compound, space group, case, method, remark, result
monoclinic HfO2, P21/c, "C on O's site next to Sn on Hf's site, on the O site with 3 Hf neighbours at a mean 2.08 Å, net spin 0 μB at charge +2 and 1 μB at charge +1, in a metastable form at charge +1", r2SCAN + one-dimensional multiphonon theory with HSE06 coupling, "it has rearranged away from the named sites; one charge is never the lowest (negative U); from an extrapolated curve; near or past the s-wave limit, so it only shows fast capture; such values missed their lab check badly, and real capture can be far faster", "direct multiphonon electron capture cross-section at 300 K, charge state +2 4.1e-13 cm²"
diamond cubic Si, Fd-3m, "N on Si's site next to interstitial C, net spin 0 μB at charge +1 and 1 μB at charge 0", HSE06 + one-dimensional multiphonon theory, "the carrier changes its orbital on the way; such values missed their lab check badly, and real capture can be far faster", "direct multiphonon-emission cross section for valence-band hole capture at 300 K, q = 0 2.3e-15 cm²; direct multiphonon-emission cross section for valence-band hole capture at 150 K, q = 0 1.7e-15 cm²; direct multiphonon-emission cross section for valence-band hole capture at 450 K, q = 0 2.7e-15 cm²; hole trapping coefficient at 300 K via direct multiphonon emission, trap charge state 0 prior to capture 3.5e-08 cm³/s; thermal activation energy of σp near 300 K, hole capture by the defect in charge state 0 0.01 eV"
CdTe, -, "Ta_{Cd} center, overall spin moment 1 μB when the defect charge is +2, 2 μB when it is +1", HISS + one-dimensional multiphonon theory with HSE06 coupling, "other routes probably dominate; such values missed their lab check badly, and real capture can be far faster", "direct multiphonon-emission cross section for valence-band hole capture at 300 K, q = +1 3.5e-22 cm²"
α-quartz SiO2, No. 154, "Zr_{Si}–H_{i}, spin state with total moment 1 μB for defect charge 0 and 0 μB for defect charge -1, metastable form of the defect at charge 0", r2SCAN + one-dimensional multiphonon theory with HSE06 coupling, "one charge is never the lowest (negative U); one vibration describes it poorly; depends on where the coupling is taken; such values missed their lab check badly, and real capture can be far faster", "direct multiphonon electron capture cross-section at 300 K, charge state 0 4.4e-14 cm²"
anatase TiO2, -, "Ge_{Ti} center, overall spin moment 1 μB when the defect charge is +1, 0 μB when it is 0", HSE06 + one-dimensional multiphonon theory, "the host also self-traps holes; from an extrapolated curve; such values missed their lab check badly, and real capture can be far faster", "direct multiphonon-emission cross section for valence-band hole capture at 300 K, q = 0 3.2e-15 cm²; direct multiphonon-emission cross section for valence-band hole capture at 150 K, q = 0 3.3e-15 cm²; direct multiphonon-emission cross section for valence-band hole capture at 450 K, q = 0 3.5e-15 cm²; hole trapping coefficient at 300 K via direct multiphonon emission, trap charge state 0 prior to capture 3.1e-08 cm³/s; thermal activation energy of σp near 300 K, hole capture by the defect in charge state 0 0.00 eV"
AlN, -, "Ta_{Al} center, overall spin moment 1 μB when the defect charge is +1, 2 μB when it is 0", DD-r2SCAN + one-dimensional multiphonon theory with HSE06 coupling, "the carrier changes its orbital on the way; other routes probably dominate; depends on where the coupling is taken; such values missed their lab check badly, and real capture can be far faster", "direct multiphonon electron capture cross-section at 300 K, charge state +1 1e-20 cm²"
HfZrO4, No. 7, "Fe_{Hf} center, spin state with total moment 4 μB for defect charge +2 and 5 μB for defect charge +1, metastable form of the defect at charge +2", DD-r2SCAN + one-dimensional multiphonon theory with HSE06 coupling, "the same atoms are lower as another defect; may be a broken-symmetry spin state; the spin is unsure; the host also self-traps holes; from an extrapolated curve; such values missed their lab check badly, and real capture can be far faster", "direct multiphonon-emission cross section for valence-band hole capture at 300 K, q = +1 2.7e-16 cm²"
monoclinic ZrO2, P21/c, "Pd on Zr's site, net spin 1 μB at charge -1 and 0 μB at charge -2, in a metastable form at charge -2", DD-r2SCAN + one-dimensional multiphonon theory with HSE06 coupling, "a lower electronic state was found; such values missed their lab check badly, and real capture can be far faster", "direct multiphonon electron capture cross-section at 300 K, charge state -1 6e-22 cm²"
ZnO, -, "C_{O} center, overall spin moment 2 μB when the defect charge is 0, 1 μB when it is -1", DD-r2SCAN + one-dimensional multiphonon theory with HSE06 coupling, "such values missed their lab check badly, and real capture can be far faster", "direct multiphonon electron capture cross-section at 300 K, charge state 0 5.2e-17 cm²"
3C-SiC, -, "Pt_{Si} center, overall spin moment 0 μB when the defect charge is +2, 1 μB when it is +1", DD-r2SCAN + one-dimensional multiphonon theory with HSE06 coupling, "the same atoms are lower as another defect; the carrier changes its orbital on the way; such values missed their lab check badly, and real capture can be far faster", "direct multiphonon-emission cross section for valence-band hole capture at 300 K, q = +1 1.5e-19 cm²"
diamond-cubic Ge, Fd-3m, "Al on Ge's site next to N on Ge's site, net spin 1 μB at charge -1 and 0 μB at charge -2", HISS + one-dimensional multiphonon theory with HSE06 coupling, "one charge is never the lowest (negative U); such values missed their lab check badly, and real capture can be far faster", "direct multiphonon electron capture cross-section at 300 K, charge state -1 6.7e-15 cm²"
alpha-Al2O3, R-3c, "Be on Al's site, net spin 1 μB at charge 0 and 0 μB at charge -1", r2SCAN + one-dimensional multiphonon theory with HSE06 coupling, "from an extrapolated curve; near or past the s-wave limit, so it only shows fast capture; such values missed their lab check badly, and real capture can be far faster", "direct multiphonon-emission cross section for valence-band hole capture at 300 K, q = -1 7.3e-14 cm²"
GaN, -, "F_{N}–Mn_{Ga}, overall spin moment 4 μB when the defect charge is +2, 5 μB when it is +1", HISS + one-dimensional multiphonon theory with HSE06 coupling, "from an extrapolated curve; such values missed their lab check badly, and real capture can be far faster", "direct multiphonon-emission cross section for valence-band hole capture at 300 K, q = +1 1.6e-18 cm²"
monoclinic Ga2O3, -, "N_{O}–V_{O}, on O bonded to 4 Ga at 2.01 Å on average and O bonded to 4 Ga at 2.01 Å on average, magnetization 1 μB per cell at charge +2 and 0 μB per cell at charge +1, not the lowest-energy form at charge +2", HSE06 + one-dimensional multiphonon theory, "other routes probably dominate; depends on where the coupling is taken; such values missed their lab check badly, and real capture can be far faster", "direct multiphonon electron capture cross-section at 300 K, charge state +2 4.3e-19 cm²; direct multiphonon electron capture cross-section at 150 K, charge state +2 6.4e-20 cm²; direct multiphonon electron capture cross-section at 450 K, charge state +2 2.8e-18 cm²; Cn (300 K, direct multiphonon capture, defect charge q = +2 before capture) 9.7e-12 cm³/s; apparent activation energy for thermally activated electron capture, from σn(T) near 300 K, capture at charge +2 0.11 eV"
bixbyite Y2O3, -, "Cu_{Y} center, Y site with O coordination number 6 and average bond distance 2.28 Å, supercell moment 2 μB for charge +2, 1 μB for charge +1", DD-r2SCAN + one-dimensional multiphonon theory with HSE06 coupling, "the same atoms are lower as another defect; the host also self-traps holes; such values missed their lab check badly, and real capture can be far faster", "direct multiphonon-emission cross section for valence-band hole capture at 300 K, q = +1 5.3e-19 cm²"
β-Si3N4, -, "C_{N}–V_{N}, on N bonded to 3 Si at 1.73 Å on average and N bonded to 3 Si at 1.74 Å on average, magnetization 1 μB per cell at charge -1 and 0 μB per cell at charge -2, not the lowest-energy form at charge -2", HISS + one-dimensional multiphonon theory with HSE06 coupling, "the pair isn't bound at some charges; depends on where the coupling is taken; such values missed their lab check badly, and real capture can be far faster", "direct multiphonon electron capture cross-section at 300 K, charge state -1 6.2e-20 cm²"
alpha-BeO, -, "F_{O} center, overall spin moment 0 μB when the defect charge is +1, 1 μB when it is 0", r2SCAN + one-dimensional multiphonon theory with HSE06 coupling, "one charge is never the lowest (negative U); from an extrapolated curve; other routes probably dominate; near or past the s-wave limit, so it only shows fast capture; such values missed their lab check badly, and real capture can be far faster", "direct multiphonon electron capture cross-section at 300 K, charge state +1 4.5e-14 cm²"